Simulation summary

* Ti6NbMoC4 [R3m], Pb at the Ti position (site 1 of 2), substitution level 1/12: r²SCAN+SOC (remark: doubtful: it includes the strain energy of another functional's geometry) substitution energy 3.53 eV
* Ta4Cr3 [Cmmm], W at the Ta position (15-fold site), substitution level 1/16: OFR2 (remark: doubtful: it includes the strain energy of another functional's geometry) substitution energy 0.38 eV
* TaCoSi [F-43m], Mo at the Ta position, substitution level 1/8: GGA-PBEsol substitution energy 1.45 eV
* ordered Zr0.5Ti0.5GeO4 [P2], Si at the Ge position (site 1 of 2), substitution level 1/4: TM (remark: doubtful: it includes the strain energy of another functional's geometry) substitution energy -2.89 eV